Computed values

crystal; symmetry; theory; frequency of the lowest Γ-point optical mode (negative values denote imaginary frequencies) [1/cm]
Pb4 S1 Se3; C2/m, #12; DFT-LDA; 39.31
Al1 Au1 Sr2; R3m, #160; DFT (PBEsol); 75.80
Mn1 Ta2 W1; P4/mmm, #123; r2SCAN meta-GGA; 102.5
Sn3Se2S4; P-1; PET-OMat-S+D3(BJ) (machine-learned potential); 66.83
AgTeF6; Fm-3m; DFT (PBEsol); 35.61
Al2 As4 Ga3 Sb1; Cm, #8; DFT (PBEsol); 55.05
As1 Rh1 Zr1; P-62m, #189; r2SCAN meta-GGA; 49.85
Ga2 Ru1 Sc6; P-62m, #189; PET-OMat-S (machine-learned potential); 74.82
Mo2 Ta5; I4/mmm, #139; EAM (force field); 68.18
Ca1 Ir2 Sc1 Ta1; I-4m2, #119; DFT (PBEsol); 109.4
Al4 Co5 Ga1; P4/mmm, #123; r2SCAN meta-GGA; 104.7
Al1 As2 Hf6; P-62m, #189; SevenNet-l3i5 (machine-learned potential); 55.69
Al3 Co1; P6₃/mmc, #194; MEAM (force field); 107.5
Au2 Cs1 Rb1; Amm2, #38; DFT (PBEsol); 45.87
Fe5 Pd2 Pt5; C2/m, #12; SevenNet-0 (machine-learned potential); 30.27
Zr2PtSi2Ge; Pmn21; PET-OMat-S (machine-learned potential); 83.29